[r2SCAN+D4] CdBiO2I (I4mm): volume = 21 Å³/atom
[r2SCAN+D3(BJ)] PtSeSO8 (Cm) (remark: doubtful): lattice constant b = 6.705 Å
[PET-OMat-S (machine-learned potential)] Ru-Al compound Ru3Al5 (P4mm): bulk modulus = 126 GPa
[GW (G0W0@r2SCAN)] MgZn2Te3 (P31m): calculated band gap = 2.6 eV
[PBEsol] Mo-Rh-Sn compound MoRh6Sn (P4/mmm): density of states within about 0.2 eV of the Fermi level = 0.662 states/eV per atom, shear modulus (Hill average) = 141.3 GPa, Young's modulus (Hill average) = 359.7 GPa, elastic constant C11 = 459.3 GPa, elastic constant C12 = 126.6 GPa, elastic constant C13 = 194.0 GPa
[rigid-ion Morse (force field)] B1 zinc oxide, +5.4% [110]/[001] shear strain: energy relative to the unstrained cell = 10.19 meV/atom, shear stress = 6.682 GPa
[PBEsol] strontium calcium oxide (SrCa2O3) (P-3m1), under an applied pressure of 3 GPa: lowest optical phonon at the zone centre (negative if imaginary) = 124.7 cm⁻¹, mean electronic relative permittivity = 3.902, long-wavelength refractive index (mean over directions) = 1.975, birefringence (extraordinary less ordinary index) = 0.002
[r²SCAN] calcium vanadium oxide (CaV2O4) (Fd-3m): net magnetic moment = 0.6 μB/atom
[EAM (force field)] Ni-Au compound NiAu3 (P63/mmc): volume = 16 Å³/atom
[HSEsol] Sn2Ge3S2Se3 (R3m): calculated smallest direct gap = 0.398 eV
[PBEsol] Ga3AlP3As (Cm): formation energy = -0.4 eV/atom
[r²SCAN] Pd5Sn (C2/m), +3% biaxial strain in the (010) plane: lowest optical phonon at the zone centre (negative if imaginary) = 99.54 cm⁻¹